Q: What does DFT-PBEsol give for CuAu-ordered Ga₀.₅Al₀.₅N (space group P4̄m2) (at a pressure of 4 GPa)?
A: The lattice constant a is 3.122 Å, the lattice constant c is 4.393 Å, the density is 4.838 g/cm³, the mean distance to the nearest neighbour is 1.896 Å, the shortest distance from Ga to its first shell of neighbours is 1.935 Å and the longest distance from Ga to its first shell of neighbours is 1.935 Å.

Task: estimate the DFT-HSE06 result for ordered Zn₀.₅Hg₀.₅Se (space group P3m1).
Answer: lattice constant a 4.187 Å, lattice constant c 13.84 Å, density 6.702 g/cm³ and mean distance to the nearest neighbour 2.541 Å

Task: estimate the DFT-r2SCAN result for TaRuAs (space group F4̄3m).
Answer: lattice constant a 5.934 Å, density 11.35 g/cm³ and mean distance to the nearest neighbour 2.570 Å

Q: What does DFT-r2SCAN give for Fe5Ga (space group C2/m)?
A: The lattice constant a is 8.595 Å, the lattice constant b is 4.076 Å, the lattice constant c is 5.017 Å, the density is 8.081 g/cm³, the mean distance to the nearest neighbour is 2.459 Å and the β of the conventional cell is 125.3 °.

Task: estimate the DFT-r2SCAN result for Zr₂NiAl₈ (space group P4/mmm).
Answer: lattice constant a 4.096 Å, lattice constant c 10.78 Å, density 4.197 g/cm³ and mean distance to the nearest neighbour 2.666 Å

Q: What does DFT-r2SCAN give for VCrNi8 (space group P4/m) (+1.2% biaxial strain in the (001) plane)?
A: The lattice constant a is 5.620 Å, the lattice constant c is 3.395 Å, the density is 8.867 g/cm³, the mean distance to the nearest neighbour is 2.447 Å, the shortest distance from Cr to its first shell of neighbours is 2.440 Å and the longest distance from Cr to its first shell of neighbours is 2.508 Å.

Task: estimate the DFT-r2SCAN result for Rb₂GeSeTe (space group P2₁/m).
Answer: lattice constant a 9.139 Å, lattice constant b 4.428 Å, lattice constant c 10.26 Å, density 3.682 g/cm³, mean distance to the nearest neighbour 2.896 Å and β of the conventional cell 102.2 °

Task: estimate the DFT-HSE06 result for Sr₂Mn₂OTe₂F₂ (space group I4/mmm) (uniaxially strained by -1.5% along [110]).
Answer: lattice constant a 4.203 Å, lattice constant c 20.70 Å, density 5.397 g/cm³, mean distance to the nearest neighbour 2.478 Å, shortest distance from O to its first shell of neighbours 2.102 Å and longest distance from O to its first shell of neighbours 2.102 Å